rev-vdW-DF2 predicts that CH2OH adsorbed on Mo(110) precovered with 2.3 acac per nm² (1.75 nm² cell, acac: acetylacetonate) (remark: this method missed its lab check on clean surfaces; the layer has a lower arrangement that the search missed; the clean surface's cell may differ in width) has a change in adsorption energy from the clean surface (positive if weaker) of 0.38 eV.
r2SCAN on HSE06 geometries predicts that Hᵢ-Ti_Mg in MgO (charge 0, spin 1/2, about Cs symmetry, nucleus: O with 5 Mg at 2.11 to 2.14 Å and 1 Ti at 2.15 Å, 2.15 Å from the atom with the most spin, mean of 2 alike) has a quadrupole coupling eQVzz/h of ¹⁷O of -0.62 MHz and a net spin on the atom (in its Voronoi cell) of 0.011 electrons.
RPBE//r2SCAN+rVV10 predicts that the reaction La(SCH3)2* + Cl* → La vacancy + LaCl(SCH3)2(g) at a top La atom (originally bonded to 8 Cl) on LaCl₃ (101̄0) surface (in-plane supercell area: 1.96 nm2) (remark: not checked against measurements) has a desorption energy of the etch product of 2.72 eV.
RPBE on rescaled r2SCAN geometries predicts that F bound to the C vacancy in W₂C (P3̄1m) (energetically most favorable C site) (remark: not checked against measurements; includes the vacancy's move to another kind of site) has a log10 of the vacancies per host atom needed to trap half of the F (100 °C) of -1.3, a log10 of the vacancies per host atom needed to trap half of the F (400 °C) of -0.8 and a log10 of the vacancies per host atom needed to trap half of the F (800 °C) of -0.6.
HSE06 ΔSCF on r2SCAN geometries gives Hf_Ge in α-quartz GeO₂ (P3₁21) (charge 0, atom: O with 1 Ge at 1.73 Å and 1 Hf at 1.94 Å, 1.9 Å from the defect) (remark: such values missed their lab check) a core-level O 1s binding-energy shift (relative to the perfect crystal) of -0.70 eV.
r2SCAN+rVV10 predicts that the band of the bend of SiH bonded to three Si (mixed with the bend of SiH bonded to Ge and two Si; 2 modes per cell) at the reacting site before the step H* + H* → H2(g) (at the two atoms of one dimer (Si-H and Si-H)) on otherwise clean Si0.75Ge0.25(001)-2×1 (slab model with a cell area of 2.4 nm²) has a harmonic wavenumber (intensity-weighted mean) of 627 cm-1 and a harmonic wavenumber with D in place of H of 461 cm-1.
binary-encounter-Bethe (BEB) theory on G0W0 levels//ωB97X-D3(BJ) gives gaseous Mg(thd) (name: (2,2,6,6-tetramethyl-3,5-heptanedionato)magnesium) (remark: not checked against measurements) an electron-impact ionization rate coefficient (Maxwellian electrons, kT = 2 eV) of 2e-15 m³/s, an electron-impact ionization rate coefficient (Maxwellian electrons, kT = 3 eV) of 1.1e-14 m³/s, an electron-impact ionization rate coefficient (Maxwellian electrons, kT = 5 eV) of 5.6e-14 m³/s and an electron-impact ionization rate coefficient (Maxwellian electrons, kT = 10 eV) of 2.6e-13 m³/s.
r2SCAN-D4//ωB97X-D3(BJ) gives the gas-phase abstraction Pt(MeCp)(CH3)3 + F → Pt(MeCp)(CH2)(CH3)2 + HF (remark: the same calculation in ωB97M-V missed its lab check on transition metals' reaction enthalpies) a reaction enthalpy at 298 K of -160.6 kJ/mol.
HSE06 on r2SCAN geometries gives a Ga atom (bonded to 4 O; 3.41 Å from the defect) at interstitial H (charge -1; as H on metal; nearest metals Ga at 1.6 Å, Ga at 2.5 Å, Zn at 2.7 Å, Ga at 2.8 Å and Zn at 3.0 Å) in amorphous Ga-Zn oxide (Ga:Zn = 1:1) (remark: such values missed their lab check; a learned potential made the glass; usually not the lowest form at this charge; includes a lasting rearrangement of the glass) a quadrupole coupling C_Q of ⁷¹Ga of 20.9 MHz.
RPBE on r2SCAN geometries gives one impact of a neutral 25 eV Ar atom on silicon (111) terminated atop every surface silicon atom by hydrogen, with 5.2 hydrogen per nm² exchanged for fluorine (normal incidence aimed 1.28 Å from F and 1.25 Å from Si, these being 1.6 Å above and 0.1 Å below the top respectively, slab at 0 K) (remark: not checked against measurements; an atom ended towards the impact's periodic image; one trajectory, not a mean) a lasting energy change (of the relaxed slab holding the Ar and whatever left it, at rest, over the untouched slab and the free projectile) of 9.11 eV.
HSE06 on r2SCAN geometries gives boron-doped diamond (Fd-3m, 0.781% of C sites substituted, 1.4×10²¹ cm⁻³) (periodically repeated neutral dopants, lattice constants fixed at the undoped r2SCAN values, no SOC) (remark: this method missed its lab check) a calculated change in the band gap on doping (between the host-like band edges) of -0.162 eV.
r2SCAN ΔSCF on r2SCAN+rVV10 geometries gives a C atom (bonded to 3 H and N; C-N 1.36 Å; one of 2 alike) of intact adsorbed HfCp(NMe2)3 on (2×2)-O_fcc/Ir(111) at θ_O = 0.25 (θ = 0.98 nm⁻²) (remark: not checked against measurements) a core-level C 1s binding-energy shift (relative to C bonded to 3 H and N in gaseous HfCp(NMe2)3, after adding the adsorbate-free surface's work function) of -0.32 eV.
PBEsol on rescaled r2SCAN geometries predicts that the Si-N pair (Si on Ru's site and interstitial N) in Ru (P63/mmc) (96-site supercell) (remark: not checked against measurements; the interaction reaches far, so further shells and periodic images may matter) has a binding energy (of the most stable configuration found, positive if they attract) of 0.414 eV.
G0W0@ωB97X-D3(BJ)//ωB97X-D3(BJ) gives gaseous RhCp(chd) (name: (1,3-cyclohexadiene)(cyclopentadienyl)rhodium) (remark: not checked against measurements) a binding energy of occupied level 25 (counted from the highest, with levels of like energy grouped) of 26.8 eV.
HSE predicts that V_B-C_B in zinc-blende BN (charge 0, spin 1, about Cs symmetry, nucleus: B with 4 N at 1.51 to 1.58 Å, 1.51 Å from the atom with the most spin) has a quadrupole coupling eQVzz/h of ¹¹B of -0.51 MHz, a field-gradient asymmetry η of 0.40, a net spin on the atom (in its Voronoi cell) of -0.008 electrons, a net s spin on the atom (in its PAW sphere) of -0.004 electrons and a net p spin on the atom (in its PAW sphere) of -0.012 electrons.
r2SCAN+rVV10 gives the band of the rock of CH3 bonded to C (the highest in wavenumber of 5 such; 3 modes per cell) at the reacting site after the step O-H* + Hf(OiPr)4 → O-Hf(OiPr)3* + iPrOH on α-cristobalite SiO2(101) with 4.9 single silanols per nm² (1.6 nm² cell) (remark: not checked against measurements; the product may have lower forms) an infrared intensity (per cell, field normal to the surface) of 11 km/mol.
HSE06 on r2SCAN geometries gives Ti-doped InGaZnO₄ (R3m, 25% of Zn sites substituted, 3.1×10²¹ cm⁻³) (Ga and Zn on separate crystal planes, periodically arranged neutral dopants, cell fixed to the undoped r2SCAN one, site point group m, spin-orbit interaction omitted) (remark: this method missed its lab check; another form is close in energy, and other methods may prefer it) a rise of the absorption edge (undoped host with as many electrons in rigid bands) of 2.012 eV, an optical effective mass (undoped host with as many electrons in rigid bands) of 0.637 m_e and a unscreened plasma energy (undoped host with as many electrons in rigid bands) of 2.58 eV.
optB88-vdW//rev-vdW-DF2 gives the reaction SiH2I2* → SiHI2* + H* on Si-terminated IrSi(011) (axes b < a < c) precovered with 2.5 CH2CHCH2 per nm² (periodic surface cell of 1.57 square nanometres) (remark: the same calculation in rev-vdW-DF2 missed its lab check on clean surfaces' barriers; the layer rearranges into a higher form than its reference, and a lower one may exist) a reverse activation barrier from the separately adsorbed products of 1.94 eV.
r²SCAN predicts that an O atom (bonded to 2 Ga and 1 Zn; 3.17 Å from the defect) at interstitial H (charge +1; as a hydroxyl; nearest metals Ga at 2.4 Å, In at 2.6 Å, Zn at 2.7 Å, Ga at 2.9 Å and Zn at 3.4 Å) in reduced-density amorphous InGaZnO₄ (ρ = 5.24 g cm⁻³) (remark: such values missed their lab check; a learned potential made the glass) has a quadrupole coupling C_Q of ¹⁷O of 4.92 MHz and a field-gradient asymmetry η of 0.53.
ωB97M-V/C-PCM//B3LYP-D4 predicts that the aqueous cleavage of the Sn-O bond of Sn(CH₃)₂(OH)-OSn(OH)₂CH₃ (a cluster model of a tin-oxo resist) by HF₂⁻ (microsolvated by 3 extra waters, 1 mol/L etchant, metal binds the entering ligand first) (remark: this method missed its lab check; the metal has fewer neighbors than in many solids, so may react far more easily than its film; the metal may hold too few waters; ωB97M-V's barriers on metals are below measured ones; forms with a further bridge, which can be much lower, were left out) has a Gibbs energy barrier at 25 °C (largest rise from the reactants or any minimum reached first) of 44.0 kJ/mol and a log10 of the Eyring rate per bond in s⁻¹ (25 °C, 1 mol/L of etchant) of 5.1.
PBEsol on rescaled r2SCAN geometries gives a freestanding 1.24 nm thick membrane with (100) surface orientation, made of CoSi₂ (Fm3̄m) (9 atomic layers, Si-terminated on both sides, ordered O adlayer of 7.1 atoms/nm² on the top surface, T = 300 K, transport along [011]) (remark: not checked against measurements) a ballistic conductance per width of 9.61 G₀/nm, a ballistic conductance per cross-sectional area of 0.600 ×10¹⁵ S/m², a ratio to the bulk's ballistic conductance per area of 0.747, a ratio to the bulk's conductivity (at the same constant relaxation time) of 0.483, a share of the ballistic conductance in the majority spin channel of 52 % and a ratio to the clean film's ballistic conductance (along the same crystal direction) of 0.717.
DD-PBE0 on HSE06 geometries predicts that B on Ga's site next to Fe on Ga's site in wurtzite GaN (P63mc) (charge +1, spin 3, about C1 symmetry, nucleus: Ga with 4 N at 1.95 to 1.96 Å, 3.23 Å from the atom with the most spin) (remark: a state with opposed spins is lower; not HSE06's ground state) has a quadrupole coupling eQVzz/h of ⁶⁹Ga of -2.73 MHz and a net spin on the atom (in its Voronoi cell) of 0.011 electrons.
HSE06 on r2SCAN geometries gives a Ga atom (bonded to 4 O; 2.69 Å from the defect) at an O vacancy (charge 0; the missing O was bonded to 3 Ga; nearest metals Ga at 1.4 Å, Ga at 1.9 Å, Ga at 2.7 Å, Zn at 3.2 Å and Ga at 3.5 Å) in amorphous gallium zinc oxide with an atomic Ga:Zn ratio of 2:1 (remark: such values missed their lab check; a learned potential made the glass) a quadrupole coupling C_Q of ⁷¹Ga of 44.3 MHz.
ωB97M-V/C-PCM//B3LYP-D4 predicts that aqueous OH⁻ etching of the Si-O bond of Si(CH₃)₂-O in the ring cluster Si(CH₃)₂O(SiH₂O)₃ (model of a low-k organosilicate dielectric) (explicit solvation by 3 further H2O, 1 mol dm⁻³ etchant, by an associative mechanism) (remark: this method missed its lab check; the change with temperature is unreliable) has a log10 of the Eyring rate per bond in s⁻¹ (80 °C, 1 mol/L of etchant) of 1.5.
transition-state theory on RPBE with PBEsol's prefactor predicts that the isolated Zn adatom on Rh(111) at an A step (square microfacet) (remark: the same calculation in r2SCAN+rVV10 missed its lab check on barriers; only a scale, as the barrier is under 3 kT) has a rate per path of hopping on the terrace (100 °C) of 1.2e+11 s⁻¹, a rate per path of hopping on the terrace (250 °C) of 2.6e+11 s⁻¹ and a rate per path of hopping on the terrace (400 °C) of 4.1e+11 s⁻¹.
detailed balance with unit sticking on optB88-vdW//rev-vdW-DF2 gives ZrCp2Cl2 adsorbed on Si-terminated ZrSi2(021) (axes c < a < b) (remark: the same calculation in rev-vdW-DF2 missed its lab check on binding energies) a log10 of the desorption rate constant in s⁻¹ (200 °C) of 6.0, a log10 of the desorption rate constant in s⁻¹ (300 °C) of 8.0 and a log10 of the desorption rate constant in s⁻¹ (400 °C) of 9.4.
DFT-LDA gives La+Mo co-substituted Hf₀.₅Zr₀.₅O₂ with the tetragonal P42/nmc structure (cation-site fractions: 12.5% La, 6.25% Mo) (fully relaxed, single Hf₁₃Zr₁₃La₄Mo₂O₆₄ SQS) (remark: the same calculation in r2SCAN+rVV10 missed its lab check; the tetragonal cell is distorted, and is tetragonal only on average) a mean static permittivity (at fixed strain) of 39.1, a lowest principal static permittivity (at fixed strain) of 27.2, a middle principal static permittivity (at fixed strain) of 41.9 and a highest principal static permittivity (at fixed strain) of 48.1.
HISS + one-dimensional multiphonon theory with HSE06 coupling gives Tc_Ti in rutile TiO₂ (P4₂/mnm) (μ_tot(q = +2) = 1 μB, μ_tot(q = +1) = 2 μB) (remark: depends on the cell's size; the host also self-traps holes; depends on where the coupling is taken; such values missed their lab check badly, and real capture can be far faster) a direct multiphonon capture cross-section at 300 K (hole capture at charge +1) of 6.6e-16 cm².
HSE06 on r2SCAN geometries predicts that MgZnO2 (Pmc21) with Hf on 12.5% of the Zn sites (2.6×10²¹ cm⁻³) (ordered alloy, periodic array of neutral dopants, at the undoped r2SCAN lattice, no spin-orbit coupling) (remark: not checked against measurements; the host is distorted throughout the cell) has a band velocity relative to the undoped band's (corrected for the array's band folding, conduction band, at the level that one electron per dopant would reach) of 0.71, a spectral weight kept by the unfolded band (conduction band, at the level that one electron per dopant would reach) of 62 %, a share of the band on Hf (conduction band, at the level that one electron per dopant would reach) of 3.6 % and a share of the band on the replaced atom before doping (conduction band, at the level that one electron per dopant would reach) of 3.9 %.
r2SCAN+rVV10 predicts that a Co atom (bonded to 5 C and Co; one of 2 alike) of intact adsorbed dicobalt hexacarbonyl tert-butylacetylene on hydroxylated monoclinic ZrO2(-111), with 4.5 bridging OH per nm² (coverage 0.75 per nm²) (remark: at best metastable, as a reacted form is lower) has a shortest bond length Co-C of 1.75 Å, a longest bond length Co-C of 1.97 Å, a bond length Co-Co of 2.45 Å and a height above the adsorbate-free surface's top heavy atom of 3.1 Å.
LAK on r2SCAN geometries predicts that an O atom (bonded to 3 Ga; to 4 Ga without the defect; 3.42 Å from the defect) at interstitial H (charge +1; as a hydroxyl; nearest metals Ga at 2.5 Å, Ga at 2.5 Å, Ga at 2.7 Å, Ga at 2.9 Å and Ga at 3.1 Å) in Ga₂O₃ in the amorphous phase (remark: such values missed their lab check; a learned potential made the glass) has a quadrupole coupling C_Q of ¹⁷O of 5.22 MHz.
r²SCAN gives Mg on Ga's site next to a vacancy of Ga in zinc-blende GaP (F-43m) (in its lowest form at each charge) (remark: the pair may not be bound; not checked against measurements) a relaxation volume (charge -4, Fermi level at the valence band top) of -3.4 Å³, a relaxation volume (charge -4, Fermi level at the conduction band bottom) of 8.9 Å³, a slope of the formation energy with tensile biaxial strain in the (001) plane (charge -4, Fermi level at the valence band top, minimum over orientations) of 14 meV/%, a slope of the formation energy with tensile biaxial strain in the (001) plane (charge -4, Fermi level at the valence band top, maximum over orientations) of 36 meV/%, a slope of the formation energy with tensile strain under uniaxial stress along [110] (charge -4, Fermi level at the valence band top, minimum over orientations) of 6 meV/% and a slope of the formation energy with tensile strain under uniaxial stress along [110] (charge -4, Fermi level at the valence band top, maximum over orientations) of 23 meV/%.